Simulation summary

r2SCAN ΔSCF on r2SCAN+rVV10 geometries run on fluorinated monoclinic HfO2(001), with 7.6 bridging F per nm², Br atom (bonded to Hf of the surface) of reacted HBr (split into Br (on Hf) and H (on O)), coverage 0.95 per nm² (remark: its lab check passed, but had no case like this; one of several forms of this termination; the surface is metastable, as it has a lower form; other products may be lower) finished: Br 3d5/2 core ionization energy (relative to the vacuum level of the surface with no adsorbate, calibrated using one experimental peak) = 73.90 eV